Simulation summary

* Cu in Fm-3m, substitutional Al-Co pair (both on Cu sites), periodic simulation cell of 108 sites: RPBE on rescaled r2SCAN geometries (remark: the same calculation in r2SCAN missed its lab check on indium's pairs in Cu and Ag) E<sub>bind</sub> for the most energetically favourable geometry found (positive if bound) 0.121 eV
* Ru in P6<sub>3</sub>/mmc, Ti-F complex (substitutional Ti and off-center substitutional F on two Ru sites), periodic simulation cell of 96 sites: r2SCAN (remark: this method missed its lab check on indium's pairs in Cu and Ag; may include binding to the vacancy beside F; the interaction reaches far, so further shells and periodic images may matter) E<sub>bind</sub> for the most energetically favourable geometry found (positive if bound) 0.975 eV